Computed values

Interstitial Nb in baddeleyite-type NbON in P21/c was studied in r2SCAN with HSE06 band edges (remark: further charges may be stable), where its ZPL position for hole capture by a center of charge +3 equals 1.42 eV, its relaxation energy E_rel (hole capture, initial charge +3) equals 0.40 eV, its average phonon energy ⟨ħω⟩ for hole trapping at a defect of charge +3 equals 69 meV, its free-to-bound emission peak (radiative hole capture, initial q = +3) equals 1.02 eV and its full width at half maximum of the emission band at 300 K for hole capture at charge +3 equals 0.42 eV.
Oxygen on the fluorine site (O(F)) in Sr₃B₆O₁₁F₂ in P2₁ (crystallographic site 2a located at 0.34, 0.44, 0.9) was studied in r2SCAN with HSE06 band edges, where its ZPL position for electron capture by a center of charge 0 equals 5.15 eV, its E_rel (e⁻ capture at q = 0) equals 2.23 eV and its emission peak energy for radiative electron capture in charge state 0 equals 2.92 eV.
Within r2SCAN with HSE06 band edges, W on Ta's site in Ba2YTaO6 in I4/m (remark: further charges may be stable) is found to have a ZPL position for hole capture by a center of charge 0 of 4.04 eV, a relaxation energy E_rel (hole capture, initial charge 0) of 0.95 eV, an average phonon energy ⟨ħω⟩ for hole trapping at a defect of charge 0 of 84 meV, a free-to-bound emission peak (radiative hole capture, initial q = 0) of 3.09 eV and a full width at half maximum of the emission band at 300 K for hole capture at charge 0 of 0.69 eV.
A fluorine dopant on an oxygen site (F(O)) in C₁₃H₂₀N₂O in P1̄ was studied in r2SCAN+rVV10 with HSE06 band edges, where its ZPL position for electron capture by a center of charge +1 equals 3.46 eV, its E_rel (e⁻ capture at q = +1) equals 1.02 eV, its average phonon energy for electron capture in charge state +1 equals 113 meV, its classical electron capture barrier ΔE_b (initial charge +1) equals 1.45 eV, its emission peak energy for radiative electron capture in charge state +1 equals 2.44 eV and its PL FWHM (300 K, electron capture, initial charge +1) equals 0.81 eV.
Within r2SCAN with HSE06 band edges, an arsenic dopant on a germanium site (As(Ge)) in yavapaiite-type BaGe(PO₄)₂ is found to have a ZPL position for electron capture by a center of charge 0 of 3.27 eV, an E_rel (e⁻ capture at q = 0) of 1.63 eV, an average phonon energy for electron capture in charge state 0 of 91 meV, an emission peak energy for radiative electron capture in charge state 0 of 1.64 eV and a PL FWHM (300 K, electron capture, initial charge 0) of 0.93 eV.
Within r2SCAN with HSE06 band edges, a tungsten dopant on a tantalum site (W(Ta)) in MgTa₂O₆ in Pbcn is found to have a ZPL position for hole capture by a center of charge 0 of 4.02 eV, a relaxation energy E_rel (hole capture, initial charge 0) of 1.00 eV, an average phonon energy ⟨ħω⟩ for hole trapping at a defect of charge 0 of 81 meV, a lower-bound Huang-Rhys factor for capture of a hole by the defect with charge 0 of 12.4, a classical barrier ΔE_b for non-radiative hole capture in the 0 charge state of 2.27 eV and a free-to-bound emission peak (radiative hole capture, initial q = 0) of 3.02 eV.